α-cristobalite SiO2(101) with 4.9 single silanols per nm², reaction B-O-H* + ZnEt2 → B-O-ZnEt* + C2H6 (next cycle's ligand exchange; following O-H* + BCl3 → O-BCl2* + HCl and then O-BCl2* + H2O → O-BCl(OH)* + HCl and then O-BCl(OH)* + H2O → O-B(OH)2* + HCl; the grafted B is bonded to one O of the surface), 1.63 nm² cell
functional: transition-state theory on r2SCAN+rVV10
remark: this method missed its lab check on barriers
log10 of the number of barrier crossings per second per free site from the gas at 1 Torr and 100 °C: 2.8
log10 of the number of barrier crossings per second per free site from the gas at 1 Torr and 200 °C: 2.2
log10 of the number of barrier crossings per second per free site from the gas at 1 Torr and 300 °C: 1.8
log10 of the number of barrier crossings per second per free site from the gas at 1 Torr and 400 °C: 1.6
log10(kf/s⁻¹) at 100 °C starting from the adsorbed pre-reaction complex: 6.2
log10(kf/s⁻¹) at 200 °C starting from the adsorbed pre-reaction complex: 7.4